1. gallium mononitride (GaN), Li_Ga–Zn_Ga pair, net magnetization 1 μB (q = 0), 2 μB (q = -1), metastable geometry for q = -1: r²SCAN (remark: the spin is unsure; such barriers missed their lab check, and real ones can be far lower) classical electron capture barrier at charge 0 from the configuration coordinate diagram 0.17 eV, ΔEb for hole capture, q = -1 (classical, from potential energy curves along the configuration coordinate) 0.70 eV
2. near-interface interstitial O atom in the Al₂O₃-on-Al₀.₂₅Ga₀.₇₅N(0001) stack, 0.5 Å into the Al0.25Ga0.75N from interface 1, the Ga face, (0001), of Al0.25Ga0.75N against Al2O3, bonded to 1 Al + 3 Ga at charge +2, bonded to 1 Al + 2 Ga at charge -2: r²SCAN (remark: one site in one model; includes a wider rearrangement of the stack; the defect moves or rebonds away from this site; the same calculation in HSE06 missed its lab check) energy of the +2/+1 transition level relative to the valence-band edge of Al₀.₂₅Ga₀.₇₅N 0.43 eV, energy of the +1/0 transition level relative to the valence-band edge of Al₀.₂₅Ga₀.₇₅N 0.71 eV
3. Mo3Al (Pm-3n), Pt on Al's site: RPBE on r2SCAN geometries (remark: not checked against measurements) heat of solution of platinum (references: bulk Pt and bulk Al) 0.61 eV
4. Ge dangling bond backed by two Ge atoms and one Si atom near the interface of SiO₂ on Si₀.₂₅Ge₀.₇₅(001) at its own lattice constant, 0.5 Å into the Si0.25Ge0.75 from interface 2, total charge 0, reaction: Ge-H + HF → Ge-F + H2: HSE06 + transition-state theory with a kT/h prefactor (remark: one path at one site in one model; not checked against measurements) log10 of the zero-point-energy-corrected forward reaction frequency in Hz (s⁻¹) at 125 °C -7.0, log10 of the zero-point-energy-corrected forward reaction frequency in Hz (s⁻¹) at 400 °C 1.4
5. ordered Ga₀.₂₅Al₀.₇₅P (P4̄3m), Wᵢ center, ordered alloy: r²SCAN (remark: the spin is unsure; a lower state may be missing) on-site magnetic moment of W in the +1 charge state, integrated over the PAW sphere 0.68 μ_B
6. C replacing N in the TiN(001)/m-HfO₂(010)/TiN(001) stack with 7.5 additional O per square nanometre, outermost electrode layer at interface 1, site coordinated by 5 Ti, 9.4×10¹³ cm⁻²: PBEsol (remark: one site in one model; only its sign was checked against measurements) change in n-type Schottky barrier height, ΔSBH_n (positive with rising EWF) 0.05 eV
7. W(110) surface carrying 10.6 adsorbed iodine atoms per nm², with no termination before adsorption, removal of one surface atom as WI5(g), lateral cell area of 0.85 nm²: RPBE//r2SCAN+rVV10 (remark: not checked against measurements; a rebuilt layer, which a real surface needn't reach; an upper bound) minimum removal energy over the sites sampled, any ligands coming from the surface -0.64 eV
8. hexagonal lanthanum(III) oxide (P3̄m1), Zr_La–V_O pair, charge 0, spin 1/2, on the O site with 4 La at a mean 2.39 Å, about Cs symmetry, nucleus: La with 6 O at 2.34 to 2.78 Å, 3.76 Å from the atom with the most spin: PBEsol on HSE06 geometries (remark: hardly checked against measurements for such a metal; this charge is never the stable one; the orbital term is left out, and may be large; the isotropic part lacks core polarization) ¹³⁹La isotropic hyperfine coupling constant 48.0 MHz, ¹³⁹La dipolar hyperfine term A_dip (A∥ = A_iso + 2A_dip) 9.48 MHz
9. oxygen vacancy near the a-ZrO₂/a-Al₂O₃ interface, 0.6 Å into the amorphous ZrO2 from interface 1, total charge +2, reaction: H in the O vacancy + H on a nearby anion → the vacancy + H2: r²SCAN (remark: one path at one site in one model; the start is hardly a minimum; the reactants have a lower arrangement; the products have a lower arrangement; only H's modes are counted, with one too many at the saddle; not checked against measurements) vibrational zero-point term in the forward activation barrier for ¹H -0.069 eV, ZPE correction to the forward barrier (D) -0.049 eV, zero-point vibrational energy correction to the reverse activation barrier, ordinary hydrogen (¹H) -0.049 eV, ZPE(transition state) − ZPE(final state) for deuterium -0.034 eV, zero-point energy correction to the reaction energy, with hydrogen -0.020 eV, zero-point energy correction to the reaction energy, with deuterium -0.014 eV
10. monoclinic zirconium oxide, Cl_O–La_Zr pair, charge -1, spin 1/2, on the O site with 3 Zr at a mean 2.09 Å, about C1 symmetry, nucleus: Zr with 7 O at 2.05 to 2.28 Å, 5.57 Å from the atom with the most spin: DD-PBE0 on HSE06 geometries (remark: hardly checked against measurements for such a metal; much of the isotropic part may be the PAW potential's error; the isotropic part is numerically unsure by about 3 MHz; the orbital term is left out, and may be large; the isotropic part lacks core polarization) a_iso(⁹¹Zr) -5.04 MHz
11. CuPd (Pm3̄m), decohesion between adjacent (100) planes, complementary Cu- and Pd-terminated surfaces, initial interplanar distance 1.49 Å at the cleavage plane: r²SCAN decohesion stress at 0.15 Å opening without atomic relaxation 11.1 GPa, decohesion stress at 0.3 Å opening without atomic relaxation 17.9 GPa, decohesion stress at 0.45 Å opening without atomic relaxation 21.7 GPa, decohesion stress at 0.6 Å opening without atomic relaxation 23.2 GPa, decohesion stress at 0.65 Å opening without atomic relaxation 23.4 GPa, decohesion stress at 0.8 Å opening without atomic relaxation 22.6 GPa
12. product complex of the gas-phase ligand exchange AlH(CH3)2 + Al(N(CH3)2)3 → AlH(N(CH3)2)(CH3) + Al(N(CH3)2)2(CH3), S = 0: ωB97X-D3(BJ) r(Al–C) of the scissile bond 4.29 Å, Mayer bond index of the Al-C bond that the reaction cleaves 0.00, r(Al–N) of the scissile bond 1.97 Å, Mayer bond index of the Al-N bond that the reaction cleaves 0.64, Al–N separation for the bond created by the reaction 1.95 Å, Mayer bond order (MBO) of the Al–N bond created during the reaction 0.63
13. α-Al₂O₃(11̄02) following HF adsorption on the bare surface to θ = 12.3 nm⁻², reaction HF(g) → HF(surface, split or whole), lateral cell area of 1.22 nm²: RPA@PBEsol//r2SCAN+rVV10 (remark: not checked against measurements; a rebuilt layer, which a real surface needn't reach) mean differential reaction energy over the range from zero to this coverage -1.59 eV
14. V_O + NH complex near the a-Al₂O₃/a-InGaZnO₄ interface, d_int = 6.4 Å (in a-InGaZnO₄, from interface #1): r²SCAN (remark: one site in one model; the glass itself may hold the carrier; the passivant doesn't stay bonded at the defect; the defect moves or rebonds away from this site; includes a wider rearrangement of the stack; an unsure charge correction; its depth differs with its charge; the same calculation in HSE06 missed its lab check) (+6/+4) charge transition level above the VBM of amorphous InGaZnO₄ 0.19 eV
15. InGaZnO4 (R3m) with As on 11.1% of the Zn sites (1.4×10²¹ cm⁻³), crystal with Ga and Zn in separate layers, periodic array of neutral dopants, at the undoped r2SCAN lattice, site symmetry 1, no spin-orbit coupling: r²SCAN (remark: not checked against measurements; another form is close in energy, and other methods may prefer it) rms electron–impurity matrix element times supercell volume at momentum transfer 0.73 Å⁻¹, 1.51 eV from the band edge 89 eV Å³
16. elementary step SiH₃CH₃* → CH₃* + SiH₃* on the Si-terminated C54-TiSi₂(111) slab bearing 1.7 C₆H₆ species per nm², simulation cell of 1.82 nm² in the surface plane: r2SCAN+rVV10//rev-vdW-DF2 (remark: not checked against measurements; an adsorbed state may be short-lived) reaction energy for separately adsorbed reactants and products 0.07 eV
17. ordered Hf₀.₅Zr₀.₅O₂ (Pc), F_O–La_Hf pair, polar orthorhombic, layer-by-layer Hf/Zr ordering on (001), defect charge -2, O site (nearest neighbors: 2 Zr at 2.04–2.16 Å, 1 Hf at 2.13 Å): r²SCAN (remark: such values missed their lab check, which had only other elements) initial-state Zr 3d core-level binding energy shift relative to the pristine crystal for an atom 2.7 Å from the defect center -0.13 eV, initial-state Zr 3d core-level binding energy shift relative to the pristine crystal for an atom 2.8 Å from the defect center -1.04 eV, initial-state Zr 3d core-level binding energy shift relative to the pristine crystal for an atom 4.4 Å from the defect center -0.49 eV, initial-state Hf 4f core-level binding energy shift relative to the pristine crystal for an atom 5.3 Å from the defect center -0.70 eV, initial-state Zr 3d core-level binding energy shift relative to the pristine crystal for an atom 5.6 Å from the defect center -0.61 eV
18. (110)-oriented silicon with hydrogen surface termination outside the reaction site, band of the symmetric C-H stretch of CH3 bonded to Si (one mode per cell) at the reacting site after the step SiH3CH3(g) → SiH3* + CH3* (at two bonded surface atoms (bare Si and bare Si)), lateral cell size 1.3 nm²: r2SCAN+rVV10 (remark: the product may have lower forms) mean length of the bonds involved in the stretch 1.093 Å, interatomic force constant along the bond axis, from the Cartesian Hessian 30.3 eV/Å²
19. AlOs (Pm3̄m), suspended 0.48 nm diameter [100]-oriented nanowire, Al₂Os₂ per period, 4 atoms in total: RPBE on rescaled r2SCAN geometries (remark: not checked against measurements) E − E_bulk per atom at 0 K 1.881 eV/atom, (E − E_bulk)/A at 0 K (A the nominal surface area) 2.61 J/m^2
20. decomposition of MoOCl₄* into MoCl₄* and O* over the Mo/Si-terminated (110) facet of MoSi₂ in its tetragonal phase: harmonic transition-state theory on r2SCAN+rVV10//rev-vdW-DF2 (remark: the same calculation in rev-vdW-DF2 missed its lab check on barriers; it probably has a faster way to split) 200 °C forward rate constant, log10(k/s⁻¹) 7.1, 300 °C forward rate constant, log10(k/s⁻¹) 8.1, 400 °C forward rate constant, log10(k/s⁻¹) 8.8, base-10 logarithm of the per-site reverse rate constant in s⁻¹ at 300 °C and unit coverages -1.5, log10 of the reactive sticking coefficient at 300 °C 0.0
21. aqueous cleavage of the Si-O bond of Si(OH)3-OAs(OH)2 (a cluster model of arsenic-doped oxide) by HO2⁻ (keeping its O-O bond), 3 additional explicit water molecules, 1 M etchant, associative mechanism: r2SCAN-D4/SMD//B3LYP-D4 (remark: this method missed its lab check) Gibbs free energy of the reactant complex relative to the separated reactants at 25 °C -23.6 kJ/mol, Gibbs free energy change at 25 °C from the separated reactants to transition state 1 (Si-O bond-forming step) 18.6 kJ/mol, Gibbs energy of the addition intermediate at 25 °C measured from the isolated reactants 3.6 kJ/mol, ΔG_TS2 relative to the free reactants (Si-O breaking, T = 25 °C) 22.1 kJ/mol, Gibbs free energy of the product complex relative to the separated reactants at 25 °C -17.2 kJ/mol
22. zinc-blende carborundum, Ag_Si center, 3C polytype, charge +1, spin 1, about C3v symmetry, nucleus: Si with 4 C at 1.88 to 1.89 Å, 1.88 Å from the atom with the most spin, mean of 3 alike: DD-PBE0 on HSE06 geometries (remark: the isotropic part lacks core polarization) A_iso(²⁹Si) 8.82 MHz, anisotropic part b of the silicon-29 hyperfine interaction (where A∥ = a + 2b) 0.13 MHz
23. interstitial F in the subsurface region of the Ni-terminated δ-Ni₂Si (100) surface, lattice parameters b < a < c, adsorbed F at 9.6 atoms/nm² (5 per cell), the weakest-bound one placed in its lowest-energy site up to 2.15 Å deep, others left on the surface: RPBE on rescaled rev-vdW-DF2 geometries (remark: the same calculation in rev-vdW-DF2 missed its lab check on pure metals; the layer reconstructs the surface, and other reconstructions may be lower; a whole plane shifted sideways, so it may depend on the slab's size; reference state: metastable, as a structure with another adatom moved lies lower) energy relative to adsorbed F 2.57 eV
24. inward diffusion of N at the Sc-terminated ScSi(010) surface, axes c < a < b, the most weakly bound atom of an adsorbed layer of 10.3 N atoms/nm² (6 per cell), with the others left on the surface, from its most stable site on the surface to that up to 2.15 Å deep: r2SCAN+rVV10 on rescaled rev-vdW-DF2 geometries (remark: not checked against measurements) overall energy barrier without zero-point correction 1.77 eV
25. boron monoarsenide (BAs) (F4̄3m), interstitial beryllium at the 90° Shockley partial with an boron core, Burgers vector 1/6⟨112⟩, line along ⟨110⟩, glide plane (111), core structure: glide set, with the double-period reconstruction, one defect per 13.5 Å of line: r²SCAN (remark: this method missed its lab check in Si; includes the potential of a charged line, which depends on the cell) defect–dislocation interaction energy, attraction counted as positive, Fermi energy 0.11 eV above the valence band edge 1.71 eV, defect–dislocation interaction energy, attraction counted as positive, Fermi energy 0.54 eV above the valence band edge 1.71 eV
26. Al-terminated Ni₂Al₃(101̄1) with an adlayer of NH₂, simulation cell of 1.21 nm² in the surface plane: r2SCAN+rVV10//rev-vdW-DF2 (remark: not checked against measurements; the surface itself rearranges; at best metastable in rev-vdW-DF2; may be far too high, as forms that rebuild the surface were set aside) average formation energy per adsorbate at a coverage of 14.1 nm⁻², relative to gas-phase NH₃ and H₂ -0.58 eV
27. interstitial H close to the a-SiO₂/(2̄01)-oriented β-Ga₂O₃ interface, 0.1 Å into the β-Ga2O3 from interface 2, bonded to 1 O at charge +1, bonded to 1 Ga at charge -1: HSE06 (remark: one site in one model; its depth differs with its charge; this method missed its lab check) ε(+1/-1) − E_VBM(β-Ga₂O₃) 4.11 eV, transition level below conduction band of β-Ga2O3 (+1/-1) 0.08 eV, (+1/-1) charge transition level above the VBM of amorphous SiO₂ 4.47 eV, (+1/-1) charge transition level below the CBM of amorphous SiO₂ 3.00 eV
28. single hydrogen atom at an oxygen vacancy site in amorphous In-Ga-Sn oxide, cation ratio In:Ga:Sn = 4:1:1, q = -1, H–In = 1.85 and 1.98 Å, nearest O at 2.35 Å from H: r²SCAN (remark: a learned potential made the glass; this method's wavenumbers just missed their lab check) frequency of the highest harmonic H mode 1319 cm^-1, net Bader charge of H -0.46 e
29. monoclinic hafnium dioxide (P2₁/c), Lu_Hf center, charge 0, spin 1/2, about C1 symmetry, nucleus: Hf with 7 O at 2.04 to 2.22 Å, 2.21 Å from the atom with the most spin: r2SCAN on HSE06 geometries (remark: a lower, rearranged state exists) local spin population from Voronoi analysis -0.012 electrons
30. amorphous oxide of In and Zn in the atomic ratio 5:1, O atom (bonded to 3 In and 1 Zn; 3.16 Å from the defect) at an O vacancy holding two H (charge 0; as two H on metals; the missing O was bonded to 2 In and 1 Zn; nearest metals Zn at 2.0 Å, In at 2.2 Å, In at 2.5 Å, Zn at 2.7 Å and In at 3.5 Å): LAK on r2SCAN geometries (remark: such values missed their lab check; a learned potential made the glass; includes a lasting rearrangement of the glass) ¹⁷O C_Q 3.16 MHz
31. protonolysis reaction W(CH₃)₆(g) + HCOOH(g) → W(HCOO)(CH₃)₅(g) + CH₄(g): r2SCAN-D4//ωB97X-D3(BJ) (remark: the same calculation in ωB97M-V missed its lab check on transition metals' reaction enthalpies) enthalpy of reaction at 298 K -160.2 kJ/mol
32. the reaction CH3CHCHCH2* → CH2CHCHCH2* + H* on Ir(100): RPBE//rev-vdW-DF2 Ea from the adsorbed reactant 0.53 eV